Calculated properties

| crystal | symmetry | theory | modulus of rigidity (G) [GPa] | E-modulus [GPa] |
|---|---|---|---|---|
| Y-Ir-Ga compound Y$_4$Ir$_7$Ga$_6$ | Im-3m, #229 | r²SCAN | 76 | 197 |